DFT results

SevenNet-l3i5 (machine-learned potential) gives InAlO3 (Cm) a Voigt–Reuss–Hill shear modulus of 52.67 GPa, a polycrystalline Young's modulus (Hill) of 133.6 GPa, an ω$_{max}$(Γ) of the simulation cell of 722.5 cm⁻¹, an isotropic Poisson ratio (VRH) of 0.269, a polycrystalline longitudinal sound velocity of 5.526 km/s and a v$_t$ (polycrystal) of 3.108 km/s.
PET-MAD-S 1.6 (machine-learned potential) predicts that ReTaSi$_4$ (C2/m, #12) has a Voigt–Reuss–Hill shear modulus of 155.2 GPa and a polycrystalline Young's modulus (Hill) of 360.1 GPa.
PET-OMat-S (machine-learned potential) predicts that Ga$_3$AlSbAs$_3$ (R3m, #160) has a Voigt–Reuss–Hill shear modulus of 35.94 GPa, a polycrystalline Young's modulus (Hill) of 88.76 GPa, an ω$_{max}$(Γ) of the simulation cell of 329.7 cm⁻¹, an E$_{mix}$ (ref. Al$_4$SbAs$_3$ and Ga$_4$SbAs$_3$, both P-43m) of 0.685 meV per atom, an isotropic Poisson ratio (VRH) of 0.235 and an estimated Vickers hardness (empirical correlation) of 5.427 GPa.
GGA-PBE gives CdZnO$_2$ (P-4m2, #115) a Voigt–Reuss–Hill shear modulus of 26.28 GPa, a polycrystalline Young's modulus (Hill) of 73.00 GPa, an E$_{mix}$ (ref. CdO and ZnO, both F-43m) of 22.76 meV per atom, an isotropic Poisson ratio (VRH) of 0.389, a polycrystalline longitudinal sound velocity of 4.901 km/s and a v$_t$ (polycrystal) of 2.091 km/s.
MACE-MPA-0 (machine-learned potential) predicts that Hg$_4$MgS$_5$ (I-4m2, #119) has a Voigt–Reuss–Hill shear modulus of 15.64 GPa, a polycrystalline Young's modulus (Hill) of 42.41 GPa, a second-order elastic constant C$_{11}$ of 76.73 GPa, a second-order elastic constant C$_{12}$ of 27.63 GPa, a second-order elastic constant C$_{13}$ of 43.58 GPa and a second-order elastic constant C$_{33}$ of 58.82 GPa.
r²SCAN gives ZnLiP (F-43m, #216) a Voigt–Reuss–Hill shear modulus of 56.83 GPa, a polycrystalline Young's modulus (Hill) of 133.7 GPa, a second-order elastic constant C$_{11}$ of 137.8 GPa, a second-order elastic constant C$_{12}$ of 34.29 GPa, a second-order elastic constant C$_{44}$ of 60.50 GPa and an isotropic Poisson ratio (VRH) of 0.176.
PET-OMAD-S (machine-learned potential) predicts that Sc$_4$YN$_5$ (I4/mmm, #139) has a Voigt–Reuss–Hill shear modulus of 152.4 GPa, a polycrystalline Young's modulus (Hill) of 361.2 GPa, a second-order elastic constant C$_{11}$ of 397.1 GPa, a second-order elastic constant C$_{12}$ of 89.77 GPa, a second-order elastic constant C$_{13}$ of 85.19 GPa and a second-order elastic constant C$_{33}$ of 404.9 GPa.
r²SCAN predicts that ZnCd3O4 (Pm-3m) has a Voigt–Reuss–Hill shear modulus of 56.41 GPa, a polycrystalline Young's modulus (Hill) of 151.1 GPa, an isotropic Poisson ratio (VRH) of 0.339, a polycrystalline longitudinal sound velocity of 5.430 km/s, a v$_t$ (polycrystal) of 2.680 km/s and an elastic Debye temperature θ$_D$ of 387.7 K.
SevenNet-l3i5 (machine-learned potential) gives In2GaAlO6 (R3) a Voigt–Reuss–Hill shear modulus of 77.22 GPa, a polycrystalline Young's modulus (Hill) of 202.7 GPa, a second-order elastic constant C$_{11}$ of 311.9 GPa, a second-order elastic constant C$_{12}$ of 144.3 GPa, a second-order elastic constant C$_{13}$ of 109.6 GPa and a second-order elastic constant C$_{33}$ of 280.5 GPa.
PET-OMat-S (machine-learned potential) gives AlSc2N3 (C2/m) a Voigt–Reuss–Hill shear modulus of 148.3 GPa, a polycrystalline Young's modulus (Hill) of 358.7 GPa, an ω$_{max}$(Γ) of the simulation cell of 723.6 cm⁻¹, an isotropic Poisson ratio (VRH) of 0.210, a polycrystalline longitudinal sound velocity of 9.874 km/s and a v$_t$ (polycrystal) of 5.985 km/s.
MACE-MPA-0 (machine-learned potential) gives Si3GeSn2 (P3m1) a Voigt–Reuss–Hill shear modulus of 26.40 GPa, a polycrystalline Young's modulus (Hill) of 70.03 GPa, a second-order elastic constant C$_{11}$ of 101.3 GPa, a second-order elastic constant C$_{12}$ of 47.37 GPa, a second-order elastic constant C$_{13}$ of 46.64 GPa and a second-order elastic constant C$_{33}$ of 124.4 GPa.
PET-MAD-S 1.6 (machine-learned potential) gives InScN$_2$ (R-3m, #166) a Voigt–Reuss–Hill shear modulus of 114.2 GPa, a polycrystalline Young's modulus (Hill) of 286.4 GPa, a second-order elastic constant C$_{11}$ of 384.5 GPa, a second-order elastic constant C$_{12}$ of 109.3 GPa, a second-order elastic constant C$_{13}$ of 94.78 GPa and a second-order elastic constant C$_{33}$ of 375.3 GPa.
PET-OMat-S (machine-learned potential) predicts that Ga$_3$Al$_3$In$_2$As$_8$ (C2, #5) has a Voigt–Reuss–Hill shear modulus of 33.68 GPa, a polycrystalline Young's modulus (Hill) of 84.87 GPa, an ω$_{max}$(Γ) of the simulation cell of 340.4 cm⁻¹, an E$_{mix}$ (ref. InGa$_3$As$_4$ and InAl$_3$As$_4$, both Amm2) of 1.029 meV per atom, an isotropic Poisson ratio (VRH) of 0.260 and an estimated Vickers hardness (empirical correlation) of 5.086 GPa.
MACE-MPA-0 (machine-learned potential) gives CaSr$_7$ (Fm-3m, #225) a Voigt–Reuss–Hill shear modulus of 6.93 GPa, a polycrystalline Young's modulus (Hill) of 17.73 GPa, a second-order elastic constant C$_{11}$ of 18.24 GPa, a second-order elastic constant C$_{12}$ of 10.96 GPa, a second-order elastic constant C$_{44}$ of 10.64 GPa and an ω$_{max}$(Γ) of the simulation cell of 109.7 cm⁻¹.
SevenNet-l3i5 (machine-learned potential) gives Si$_2$Te$_3$S (C2, #5) a Voigt–Reuss–Hill shear modulus of 9.88 GPa, a polycrystalline Young's modulus (Hill) of 24.30 GPa, an ω$_{max}$(Γ) of the simulation cell of 448.4 cm⁻¹, an E$_{mix}$ (ref. SiS$_2$ and SiTe$_2$, both I-42d) of 26.07 meV per atom, an isotropic Poisson ratio (VRH) of 0.230 and a polycrystalline longitudinal sound velocity of 2.661 km/s.
GGA-PBEsol predicts that AgBr (F-43m, #216) has a Voigt–Reuss–Hill shear modulus of 3.89 GPa, a polycrystalline Young's modulus (Hill) of 11.27 GPa, a second-order elastic constant C$_{11}$ of 39.02 GPa, a second-order elastic constant C$_{12}$ of 35.25 GPa, a second-order elastic constant C$_{44}$ of 6.29 GPa and an isotropic Poisson ratio (VRH) of 0.449. As measured, AgBr (Fm-3m) has a shear modulus of 8.8 GPa, a Young's modulus of 25.3 GPa and a Poisson's ratio of 0.401 (treated as isotropic solid).